r2SCAN+U predicts that Sr2NiRhO6 (I4/m) has a ρ_calc of 5.99 g cm⁻³. r2SCAN meta-GGA gives W9C (Amm2) a ρ_calc of 18.64 g cm⁻³, a decomposition energy ΔEd (compound minus competing phases) of 61 meV/atom, a cohesive energy of 7.91 eV per atom and an electronic density of states at the Fermi level N(EF) of 0.33 per eV per atom. r2SCAN meta-GGA predicts that Sr2YF7 (P63/mmc) has a ρ_calc of 4.47 g cm⁻³, a decomposition energy ΔEd (compound minus competing phases) of 127 meV/atom and a cohesive energy of 5.62 eV per atom. r2SCAN meta-GGA gives ThTi6N2 (P-421m) a ρ_calc of 6.38 g cm⁻³, a decomposition energy ΔEd (compound minus competing phases) of 17 meV/atom, a cohesive energy of 5.80 eV per atom and an electronic density of states at the Fermi level N(EF) of 0.49 per eV per atom. r2SCAN meta-GGA predicts that Y3Ni6N (Pm-3m) has a ρ_calc of 6.56 g cm⁻³, a decomposition energy ΔEd (compound minus competing phases) of 361 meV/atom, a cohesive energy of 4.82 eV per atom and an electronic density of states at the Fermi level N(EF) of 0.77 per eV per atom. r2SCAN meta-GGA predicts that ZnTa2O5 (Cmcm) has a ρ_calc of 8.37 g cm⁻³, a decomposition energy ΔEd (compound minus competing phases) of 290 meV/atom and a cohesive energy of 6.36 eV per atom. r2SCAN meta-GGA gives Sr2AuGaS4 (Pmm2) (NSP calculation) a ρ_calc of 4.49 g cm⁻³ and a cohesive energy of 4.20 eV per atom. r2SCAN meta-GGA gives CuMgMo2N3 (Pm) a ρ_calc of 7.47 g cm⁻³, a decomposition energy ΔEd (compound minus competing phases) of 47 meV/atom, a cohesive energy of 5.18 eV per atom and an electronic density of states at the Fermi level N(EF) of 0.13 per eV per atom. r2SCAN meta-GGA gives Sr7Al6ZrO18 (R-3) a ρ_calc of 4.86 g cm⁻³, a decomposition energy ΔEd (compound minus competing phases) of 45 meV/atom and a cohesive energy of 6.11 eV per atom. r2SCAN meta-GGA predicts that Ni2WAl (Pm-3m) has a ρ_calc of 10.93 g cm⁻³, a decomposition energy ΔEd (compound minus competing phases) of 228 meV/atom, a cohesive energy of 5.37 eV per atom and an electronic density of states at the Fermi level N(EF) of 0.97 per eV per atom. r2SCAN+rVV10 predicts that K3AlSb2 (Ibam) has a ρ_calc of 2.91 g cm⁻³, a decomposition energy ΔEd (compound minus competing phases) of -10 meV/atom and a cohesive energy of 2.58 eV per atom. DFT (PBEsol) gives LaTiN2 (P4/nmm) a ρ_calc of 6.38 g cm⁻³ and an electronic density of states at the Fermi level N(EF) of 0.34 per eV per atom.